| Crystal | System | Theory | Remark | G(product complex) − G(separated reactants) at 25 °C [kJ/mol] |
|---|---|---|---|---|
| the aqueous cleavage of the Si-Si bond of SiH(SiH3)2-SiH3 (a cluster model of silicon) by water (helped by ethylenediamine) | 3 further explicit waters, etchant at 1 mol/L, associative path | ωB97M-V/SMD//B3LYP-D4 | this method missed its lab check | -33.4 |